DFT results

1. YScInN$_{3}$ (No. 107), (110) surface plane, 7.1 Å film: GGA-PBE electron affinity 2.96 eV
2. CsReN$_{2}$F$_{2}$ (No. 15), (001) surface plane, 6.1 Å film: GGA-PBEsol electron affinity 3.69 eV
3. AlBN$_{2}$ (No. 156), (11$\bar{2}$0) surface plane, 8.6 Å film: rVV10 electron affinity 2.77 eV
4. Ge2STe (Cm), (010) surface, 6.0 Å film: LDA electron affinity 4.48 eV
5. Ga2AlP2As (I-4m2), (100) surface, 3.9 Å film: HSE06@PBE electron affinity 3.40 eV
6. Ga2AlAs3 (Imm2), (100) surface, 6.0 Å film: r²SCAN+D3(BJ)-ATM electron affinity 4.82 eV
7. Sn2Pt2S4Te3Se, sheet: rev-vdW-DF2 (remark: doubtful) electron affinity 4.80 eV
8. Bi$_{2}$O$_{2}$ClBr (No. 11), freestanding sheet, 1 layer: PBE+D3(BJ) electron affinity 4.71 eV
9. BiSbSeTe$_{2}$, freestanding sheet: r²SCAN (remark: doubtful) electron affinity 4.28 eV
10. ordered Hf$_{0.5}$Zr$_{0.5}$O$_{2}$ (No. 59), (100) surface plane, 7.1 Å film: PBE0@PBE electron affinity 1.23 eV
11. HPbOBr (Pnma), (100) surface, 7.3 Å film: HSE electron affinity 3.29 eV
12. ordered AlP$_{0.6}$As$_{0.4}$ (No. 160), (11$\bar{2}$0) surface plane, 3.9 Å film: GGA-PBE electron affinity 3.73 eV